Calculated properties

Task: estimate the r2SCAN meta-GGA result for TiGeSe4O12 (P-1).
Answer: calculated minimum vertical band gap 3.394 eV

Task: estimate the HSE06 hybrid DFT result for Y$_2$CuAgSe$_4$ (Pm) ((001) in-plane biaxial strain of +2.4%, no out-of-plane cell relaxation).
Answer: calculated minimum vertical band gap 2.355 eV

Q: What does HSE06 hybrid DFT give for TlMgSbBr$_6$ (P312) (at p = 2 GPa)?
A: The calculated minimum vertical band gap is 3.417 eV and the reciprocal of the direction-averaged inverse hole effective mass is 1.474 m0.

Q: What does HSE06 hybrid DFT give for Na3AuTe2 (I4132)?
A: The calculated minimum vertical band gap is 2.959 eV.

Task: estimate the HSE06+D3 result for C$_2$P$_4$O$_4$Se$_3$ (C2/c).
Answer: calculated minimum vertical band gap 1.463 eV

Q: What does GW (G0W0 from PBEsol) give for MoWAs2Br2 (P3m1) (+1% biaxial strain in the (0001) plane)?
A: The calculated minimum vertical band gap is 1.227 eV.

As measured, NiF2 (P42/mnm) has a band gap of 9.0 eV.
Q: What does GGA-PBEsol give for pyrite-type NiF$_2$ (up-up-down-down antiferromagnetic order)?
A: The calculated minimum vertical band gap is 1.180 eV.

Q: What does GW (G0W0 from HSE06) give for AgIrS$_2$ (P$\bar{3}$m1) (same cell size and shape as NaIrS$_2$)?
A: The calculated minimum vertical band gap is 1.493 eV.

Task: estimate the GW (G0W0 from r2SCAN) result for YAuOS (Cmme).
Answer: calculated minimum vertical band gap 0.902 eV

Task: estimate the HSE06 hybrid DFT result for Cs$_6$OSe$_2$ (P$\bar{3}$m1) (same cell size and shape as Rb$_6$OSe$_2$).
Answer: calculated minimum vertical band gap 3.524 eV and reciprocal of the direction-averaged inverse hole effective mass 1.040 m0

Q: What does HSE06 hybrid DFT give for BaCa2NP (P4/mmm) (at 6 GPa)?
A: The calculated minimum vertical band gap is 0.401 eV.

Q: What does PBEsol+D3 give for InSnO$_3$ (P$\bar{3}$1m) ((0001) in-plane biaxial strain of -1.6%)?
A: The calculated minimum vertical band gap is 1.232 eV.